First-principles data

Formula; Space group; Theory; Remark; Enthalpy of formation [eV/atom]; lab value
Al7P5As2; #119; MACE-MPA-0+D3(BJ) (machine-learned potential); -; -0.54; -
TiN; Pm-3m; RPA@PBEsol; doubtful: it includes the strain energy of another functional's geometry; -0.66; TiN (NaCl type, Fm-3m): formation enthalpy -336 kJ/mol (298 K)